First-principles data

Formula & Space group & Theory & Formation enthalpy [eV per atom] \\
\hline
Al$_{16}$Li$_{16}$Se$_{39}$Zn$_{8}$ & P1, No. 1 & r²SCAN+rVV10 & -1.12 \\
K2Hf9N12 & C2/m & r2SCAN meta-GGA & -1.72 \\
Li$_{2}$N$_{2}$Zr & P6$_{3}$mc, No. 186 & r2SCAN meta-GGA & -1.13 \\
beta-HfIN & - & r2SCAN meta-GGA & -1.59 \\
Cr$_{3}$Ge$_{4}$Mo & R3, No. 146 & DFT (PBEsol) & -0.07 \\
Au$_{2}$Ge$_{2}$La & I4/mmm, No. 139 & r2SCAN meta-GGA & -0.65 \\
As$_{4}$Ba$_{2}$SiSn & C2/c, No. 15 & r2SCAN meta-GGA & -0.80 \\
CoCuHf$_{3}$InIrSb$_{2}$ & P3m1, No. 156 & r2SCAN meta-GGA & -0.62 \\